First-principles data

| Crystal | Symmetry | Method | Remark | Formation energy [eV per atom] | lab value |
|---|---|---|---|---|---|
| ZnMgSi₂Sb₂P₂ | C2 | N12 | - | -0.06 | - |
| ZnPt₃ | Cmmm | PET-OMat-S (machine-learned potential) | - | -0.33 | - |
| Cu₂NiAl | Pmm2 | PET-OMat-S (machine-learned potential) | - | -0.25 | - |
| ZrGe | Cmcm | MACE-MPA-0 (machine-learned potential) | - | -0.83 | - |
| Rh₂Co₃Ta₃ | Amm2 | HSE06 | - | -0.13 | - |
| Cu₃Rh₂ | R3̄m | optB88-vdW | - | 0.23 | - |
| ZnNb₄GeC₂ | P6̄m2 | HSE06 | doubtful: it includes the strain energy of another functional's geometry | -0.57 | - |
| ZrVNb2N4 | Pmm2 | WC | doubtful: it includes the strain energy of another functional's geometry | -1.37 | - |
| Sr₃PCl₃ | Pm3̄m | BEEF-vdW | - | -2.19 | - |
| Au₂MgSrGe₂ | P3̄m1 | PET-OMAD-S (machine-learned potential) | - | -0.56 | - |
| InRbCs₂I₄ | P2/m | mBEEF | - | -1.52 | - |
| LiHgBr3 | C2/m | r2SCAN | doubtful: it includes the strain energy of another functional's geometry | -1.12 | - |
| AuNb₂C | R3̄m | LDA | - | -0.49 | - |
| Lu3Al | Pm-3m | r2SCAN | - | -0.21 | - |
| ZnTiO₃ (zinc metatitanate) | Cmc2₁ | optB86b-vdW | - | -2.54 | ZnTiO3 (R-3): formation enthalpy -2.681 eV/atom (298 K) |
| CdSiCl₆ | R3̄ | LDA | doubtful: it includes the strain energy of another functional's geometry | -1.19 | - |
| MnZn3O4 | P-43m | LDA | - | -1.58 | - |
| SnMg₂GeO₆ | R3 | r2SCAN | - | -2.36 | - |
| AlKCs₂Cl₆ | Fm3̄m | HSE06 | doubtful: it includes the strain energy of another functional's geometry | -1.96 | - |
| VCu₂BaS₄ | I222 | WC | doubtful: it includes the strain energy of another functional's geometry | -0.93 | - |
| AlPdRh₂ | P4/mmm | HSE06 | - | -0.60 | - |
| Li2CuBiS4 | I-42m | PBEsol | - | -0.56 | - |
| LiRhCa₂N | P4/mmm | HSE06 | - | -0.42 | - |
| Ge₃Si₃C₂ | Pmm2 | r2SCAN+SOC | - | 0.38 | - |
| MgLiKO₂ | C2/m | SCAN+rVV10 | doubtful: it includes the strain energy of another functional's geometry | -2.24 | - |
| CdBeGe₂P₄ | I4̄ | LDA | - | -0.16 | - |
| SmIr2Sn2 | I4/mmm | TM | - | -0.49 | - |
| CsNa2As | R3m | HSE06 | doubtful: it includes the strain energy of another functional's geometry | -0.41 | - |
| Zn₃Cd₂MgTe₆ | Cm | r2SCAN+D3(BJ)-ATM | - | -0.60 | - |
| Al₄ScN₅ | I4/m | PBEsol | - | -1.43 | - |
| Ta₂CAs | R3m | PET-MAD-S 1.6 (machine-learned potential) | - | -0.66 | - |
| TaZr₂B₆ | P6/mmm | HSE06 | doubtful: it includes the strain energy of another functional's geometry | -0.99 | - |